Crystal	Method	Energy change on exchange with a surface atom [eV]
isolated Pt_ad on Au(111) (biaxial tension, ε = 3%)	r²SCAN+rVV10	-0.670
lone Al adatom on 1.5% biaxially compressed Cu(110)	r²SCAN+rVV10	-0.078